Calculated properties

Task: estimate the DFT (LDA) result for Ga4SiGeS2 (I-4, no. 82) (remark: doubtful: it includes the strain energy of another functional's geometry).
Answer: excess enthalpy over a mechanical mixture of I-42d Ga2GeS and I-42d Ga2SiS 0.275 meV per atom